Calculated properties

AlIr [#221]; r²SCAN; average Bader charge of Ir -2.25 e; average Bader charge of Al 2.25 e